Simulation summary

- reaction Pt(CH3)3(Cp)* → Pt(CH2)(CH3)2(Cp)* + H* on Si-terminated PtSi(011) (axes b < a < c) precovered with 2.5 H per nm², 1.58 nm² cell: harmonic transition-state theory on r2SCAN+rVV10//rev-vdW-DF2 (remark: the same calculation in rev-vdW-DF2 missed its lab check on clean surfaces' barriers; may be too fast, as any rise to the separated fragments isn't counted) base-10 logarithm of the forward reaction rate constant in s⁻¹ at 200 °C 2.1, base-10 logarithm of the forward reaction rate constant in s⁻¹ at 300 °C 3.7, base-10 logarithm of the forward reaction rate constant in s⁻¹ at 400 °C 4.9
- an intermediate of the gas-phase ligand exchange Rh(EtCp)(cod) + Al(CH3)3 → Rh(CH3)(cod) + Al(EtCp)(CH3)2, singlet, with both the old and the new bonds; cod: 1,5-cyclooctadiene: ωB97X-D3(BJ) interatomic distance R(Rh-C) for the bond cleaved during the reaction 2.30 Å, Mayer bond order of the Rh–C bond broken in the reaction 0.71, interatomic distance R(Al-C) for the bond cleaved during the reaction 2.15 Å, Mayer bond order of the Al–C bond broken in the reaction 0.51, Rh–C separation for the bond created by the reaction 2.18 Å, MBO of the Rh–C bond that forms in the reaction 0.61
- wurtzite gallium nitride (P63mc), Ge–Fe complex (Ge_Ga–Fe_Ga), net spin 5 μB at charge +1 and 4 μB at charge 0: HISS (remark: such values missed their lab check) emission bandwidth at 0 K for electron capture by a center of charge +1 0.49 eV, emission FWHM at 0 K for hole capture in charge state 0 0.50 eV
- Si₂Ge≡Ge• centre near the SiO2/relaxed Si0.25Ge0.75(001) interface, 0.9 Å into the Si0.25Ge0.75 from interface 1, total charge 0, reaction: Ge-H + HF → Ge-F + H2: r2SCAN+rVV10 + transition-state theory with a kT/h prefactor (remark: one path at one site in one model; an end point may not be fully relaxed; not checked against measurements) log₁₀ of the forward reaction rate (s⁻¹) including zero-point energy at 125 °C -7.2, log₁₀ of the forward reaction rate (s⁻¹) including zero-point energy at 400 °C 1.2, log10 k_r (s⁻¹, ZPE-corrected, T = 125 °C) 2.2, log10 k_r (s⁻¹, ZPE-corrected, T = 400 °C) 6.8
- amorphous Ta2O5, reaction Ta-O + H2S → Ta-SH + H-O of one molecule with one Ta-O bond, at one 2.01 Å bond picked for a low transition state, with the attacked Ta bonded to 5 O, and the leaving O to 3 Ta at angles of 100° and 141° to the bond: r2SCAN on r2SCAN+rVV10 geometries (remark: not checked against measurements; a learned potential made the glass; the search is unsure in glasses with a metal) energy of the pre-reaction complex relative to the gas-phase molecule and the bare glass 0.39 eV
- amorphous oxide of Ga and Zn in the atomic ratio 1:1, O atom (bonded to 1 Ga and 2 Zn; 3.24 Å from the defect) at an O vacancy holding one H (charge +1; as H on metal; the missing O was bonded to 1 Ga and 3 Zn; nearest metals Ga at 1.9 Å, Zn at 2.1 Å, Zn at 2.7 Å, Ga at 2.8 Å and Zn at 3.1 Å): LAK on r2SCAN geometries (remark: such values missed their lab check; a learned potential made the glass) electric quadrupole coupling constant C_Q of the O-17 nucleus 5.11 MHz
- hydroxylated α-Al2O3(0001) surface (15.3 bridging OH nm⁻²), reaction O-AlH2(NEtMe2)* + H2O → O-AlH(OH)(NEtMe2)* + H2 (co-reactant's ligand exchange; following O-H* + AlH3(NEtMe2) → O-AlH2(NEtMe2)* + H2; the grafted Al is bonded to one O and one OH of the surface), 1.37 nm² cell: HSE06-D3(BJ)//r2SCAN+rVV10 (remark: not checked against measurements; other bonds change too) energy change on going from the separated reactants to the separated products -1.14 eV, pre-desorption reaction energy, from separated reactants to adsorbed products -1.25 eV, product desorption energy 0.11 eV
- CHCCHCHCHCC adsorbed on the Rh(100) surface: rev-vdW-DF2 q_ads (Bader) -0.82 e, Δφ on adsorption at 1.16 nm² per adsorbate -0.66 eV, top harmonic vibrational frequency of the adsorbed species 3045 cm⁻¹